{"compound": "Zn3Ni2Ge", "space_group": "Fd-3m", "method": "r²SCAN", "formation energy from the elements [eV atom⁻¹]": -0.2}
{"compound": "silver antimonate", "space_group": "Pnn2", "method": "r²SCAN", "formation energy from the elements [eV atom⁻¹]": -1.1}
{"compound": "Au3Y", "space_group": "Pmmn", "method": "r²SCAN", "formation energy from the elements [eV atom⁻¹]": -0.8}
{"compound": "Ti5TlO4Te2", "space_group": "P4/mmm", "method": "r²SCAN", "formation energy from the elements [eV atom⁻¹]": -2.1}
{"compound": "Y2BiInS6", "space_group": "Ibca", "method": "r²SCAN", "formation energy from the elements [eV atom⁻¹]": -1.5}
{"compound": "Tl3Sc5O12", "space_group": "P1", "method": "r²SCAN", "formation energy from the elements [eV atom⁻¹]": -2.7}
{"compound": "Ta2SrSb2O9", "space_group": "R32", "method": "r²SCAN", "formation energy from the elements [eV atom⁻¹]": -2.5}
{"compound": "Ga4O5", "space_group": "P-1", "system": "NSP calculation", "method": "r²SCAN", "formation energy from the elements [eV atom⁻¹]": -1.8}
{"compound": "CsPa3O2N4", "space_group": "C2/m", "method": "r2SCAN+rVV10", "formation energy from the elements [eV atom⁻¹]": -2.4}
{"compound": "AlPt8Pd4Ni", "space_group": "R-3m", "method": "r²SCAN", "formation energy from the elements [eV atom⁻¹]": -0.2}
{"compound": "AlCd8MgAg15Ge7Se32", "space_group": "P1", "method": "HSEsol", "formation energy from the elements [eV atom⁻¹]": -0.4}
{"compound": "Ti6Hf3BaC6O6", "space_group": "C2/m", "method": "r²SCAN", "formation energy from the elements [eV atom⁻¹]": -2.0}